First-principles data

Compound & System & Functional & Remark & Average reaction energy from zero to this coverage [eV] \\
\hline
initially bare Ir(100), after adsorbing 6.8 O per nm² & reaction O(g) → O(surface), 1.18 nm² cell & RPBE//r2SCAN+rVV10 & r2SCAN+rVV10 missed its lab check & -4.56 \\
0.8 HBr nm⁻² on initially bare hexagonal La₂O₃(0001) & reaction HBr(g) → HBr(surface, split or whole), 1.20 nm² cell & HSE06//r2SCAN+rVV10 & not checked against measurements & -1.89 \\